Computed values

Ta-decorated Σ3 (112)[1-10] coherent twin boundary of bcc Mo, substituting for Mo, 2.74 solute atoms per nm² by r²SCAN + Landauer transport (remark: this method missed its lab check on pure metals' clean boundaries; the solute hardly binds there; the solute's site lies off the boundary plane; may not be converged) -> RA_doped − RA_clean 0.073 fΩ m², resistance–area product (RA) 0.733 fΩ m², electron reflection coefficient R (mean) 46.8 %, G/A (Landauer) 0.6382 ×10¹⁵ S/m²